Computed values

silicon carbide [F-43m] (tensile axis ∥ [100], all other σij = 0) was studied in r²SCAN, where its length of the most stretched Si–C bond at 0% tensile strain equals 1.886 Å, its length of the most stretched Si–C bond at 1% tensile strain equals 1.889 Å, its length of the most stretched Si–C bond at 2.5% tensile strain equals 1.895 Å, its length of the most stretched Si–C bond at 5% tensile strain equals 1.905 Å, its length of the most stretched Si–C bond at 7.5% tensile strain equals 1.916 Å and its length of the most stretched Si–C bond at 10% tensile strain equals 1.929 Å.